At the PBEsol level, NiPtO3 (R-3, #148) shows a theoretical smallest direct gap of 0.977 eV.
At the PBEsol level, NaLiSc2S4 (P3m1, #156) (at 4 GPa) shows a theoretical smallest direct gap of 2.170 eV.
At the HSE06+D3(BJ) level, C16H10HgN4O2 (P-1) (at 1.5 GPa) shows a theoretical smallest direct gap of 2.493 eV.
At the LDA level, SnSc6Te10 (R-3m, #166) (remark: doubtful: the gap is so narrow that the bands may be crossed or inverted) shows a theoretical smallest direct gap of 0.659 eV.
At the r²SCAN+SOC level, cubic perovskite RbPbCl3 (Pm-3m) shows a theoretical smallest direct gap of 1.125 eV.
At the DD-r²SCANH level, CS2 (Pbcn, #60) shows a theoretical smallest direct gap of 5.672 eV.
At the GW (G0W0@HSE06) level, Ag3GeF7 (R3m, #160) (-1.5% uniaxial strain along [11-20]) shows a theoretical smallest direct gap of 4.057 eV.
At the LDA level, Cs4RbAuO2Se (P4/mmm, #123) shows a theoretical smallest direct gap of 1.046 eV.